Calculated properties

- (10-10)-oriented β-Si₃N₄ covered by NH₂ and NH species at respective areal densities of 4.5 and 4.5 per nm², etch step (*N)3SiF + HF(g) + NH3(g) → (*N)2SiF2 + *NH + NH3(g) (HF breaking the Si-N back bond, with NH3 as the proton's relay), 1.32 nm² cell: transition-state theory on HSE06-D3(BJ)//r²SCAN+rVV10 with a CCSD(T) cluster correction (remark: r2SCAN+rVV10 missed its lab check on barriers) log10 of the forward rate constant (s⁻¹) at 25 °C, starting from the adsorbed reactant -10.3, log10 of the forward rate constant (s⁻¹) at 250 °C, starting from the adsorbed reactant -0.8, log10 of the forward rate constant (s⁻¹) at 600 °C, starting from the adsorbed reactant 4.3
- amorphous indium gallium oxide with an atomic In:Ga ratio of 2:1, O atom (bonded to 2 In and 1 Ga; 3.27 Å from the defect) at interstitial H (charge +1; as a hydroxyl; nearest metals In at 2.5 Å, In at 2.5 Å, In at 2.8 Å, In at 3.0 Å and In at 3.1 Å): r2SCAN (remark: not checked against measurements; a learned potential made the glass; without the cell's charged background, about 0.2 eV higher per unit of positive charge; with the core hole its sign may differ) initial-state O 1s core-level shift (CLS) from the mean O binding energy in the defect-free film -0.01 eV, defect-induced initial-state shift in the O 1s binding energy of the same atom 0.06 eV
- Ni atom dissolved interstitially in amorphous Ta₂O₅, charge +3, mean over cells' lowest sites: r2SCAN (remark: this method missed its lab check; a learned potential made the glass) nearest-neighbor distance of Ni 1.80 Å
- wurtzite GaN (P63mc), Fe on Ga's site next to Zn on Ga's site, net spin 4 μB at charge 0 and 5 μB at charge -1, in a metastable form at charge 0: DD-r²SCAN + one-dimensional multiphonon theory with HSE06 coupling (remark: from an extrapolated curve; such values missed their lab check badly, and real capture can be far faster) σ_p (direct multiphonon, 300 K, q = -1) 5.5e-15 cm²
- a-HfO₂ with OH coverage of 6.7 nm⁻², Ta atom (bonded to 5 F, and to 2 O of the surface) of intact adsorbed TaF5, coverage 0.84 per nm²: r²SCAN on r²SCAN+rVV10 geometries (remark: one small patch, and a learned potential made the glass) initial-state Bader charge of Ta (no core hole) 3.12 e
- V_O near the orthorhombic HfO₂(100)/amorphous SiO₂ interface, 0.3 Å into the orthorhombic HfO2 from interface 1, total charge 0, reaction: the O vacancy + H2 → 2 H on its cations: RPBE (remark: one path at one site in one model; the bonds that change differ from those named; not checked against measurements) forward reaction barrier 1.60 eV, activation energy of the reverse reaction 1.82 eV, ΔE = E_final − E_initial -0.23 eV
- an extra Br atom in amorphous TaN, in one cell, at the highest saddle of the easiest endless path, with nearby atoms Ta 2.44, Ta 2.52, Ta 2.57, N 2.63, N 2.63, N 2.67, N 2.73, N 2.74, Ta 2.93, Ta 3.04 Å away, without zero-point energy: RPBE on rescaled r²SCAN geometries (remark: not checked against measurements; a site's energy may be too low, if the glass itself settled; a most stable site has a host atom moved to another place, and a lower one may have been missed; for H in metallic glasses such barriers are mostly above the measured ones; a learned potential made the glass) diffusion activation energy 4.98 eV
- wurtzite ZnS with Mg on 4.17% of the cation sites, stress-free, one quasi-random Zn46Mg2S48 cell, lowest unconstrained path found for polarization reversal in 48 formula units: PBEsol (remark: not checked against measurements) energy barrier to polarisation reversal, ΔE_b 77.0 meV per formula unit
- rutile germania, copper substitutional on germanium, charge +1, spin 2, about C2v symmetry, nucleus: Cu with 6 O at 1.90 to 1.98 Å, part of the defect and with the most spin: HSE06 (remark: not checked against measurements; the sign means little, as η is near 1) ⁶³Cu quadrupole coupling constant C_Q -8.30 MHz, EFG asymmetry parameter η 0.92
- bare Al(111), O atom (in C3NiO3; bonded to C; one of 3 alike) of the adsorbed product of the step Ni(CO)4 → Ni(CO)3* + CO*, coverage 0.91 per nm²: r²SCAN+rVV10 (remark: the product may have lower forms) interatomic distance between bonded O and C atoms 1.15 Å, perpendicular height above the outermost heavy atom of the adsorbate-free substrate 3.4 Å
- amorphous In-Ga-Zn oxide (In:Ga:Zn = 3:2:1), O atom (bonded to 2 In, 1 Ga and 1 Zn at 1.87 to 2.23 Å), defect-free, quenched sample 5: r2SCAN (remark: such values missed their lab check; a learned potential made the glass) oxygen-17 quadrupolar coupling C_Q -2.88 MHz, EFG asymmetry parameter η 0.53
- SiO₂ on the (001) surface of Si₀.₅Ge₀.₅ constrained in plane to the silicon lattice, Si atom (bonded to 1 O at 1.66 Å, 2 Si at 2.36 to 2.61 Å and 1 Ge at 2.40 Å; 1.4 Å from the defect's centre; 0.8 Å into the Si0.5Ge0.5 from the interface) at an O vacancy (charge 0; 0.4 Å into the Si0.5Ge0.5 from the interface) in a stack: HSE06 (remark: one small model of the interface; the alloy is an ordered stand-in) ground-state intrinsic atomic orbital (IAO) charge on the silicon atom 0.58 e
- Cl-covered Mo(110) (0.9 Cl atoms per nm² on the terrace), etch step *MoOCl + *Cl → MoOCl2(g) (the Mo is an adatom, and takes Cl from the terrace), 1.12 nm² cell: r²SCAN+rVV10 (remark: not checked against measurements) reaction energy to the adsorbed product in its lowest form found 0.62 eV
- arsenic dangling bond backed by two gallium atoms in the vicinity of the interface of Al₂O₃ with arsenic-terminated GaAs(001), 0.7 Å into the GaAs from interface 1, the upper As-terminated (001) face of GaAs against Al2O3, total charge 0, reaction: As-H + H′2 → As-H′ + HH′: HISS (remark: one path at one site in one model; an end point may not be fully relaxed; more than one step, with one saddle converged; not checked against measurements) activation energy of the reverse reaction 1.43 eV
- the gas-phase ligand exchange InCl3 + Ga(CH3)3 → In(CH3)Cl2 + Ga(CH3)2Cl: ωB97X-D3(BJ) molar reaction entropy Δ_rS at T = 298 K and p = 1 bar 16.1 J/(mol K), zero-point vibrational energy contribution to the heat of reaction 2.7 kJ mol⁻¹
- IrCl₃ + HCOOH → Ir(HCOO)Cl₂ + HCl (gas-phase protonolysis): ωB97X-D3(BJ) entropy of activation at 298 K and 1 bar relative to the separated reactants on the triplet path -174.9 J/(mol K), change in zero-point energy on going from the free reactants to the triplet transition state -6.2 kJ mol⁻¹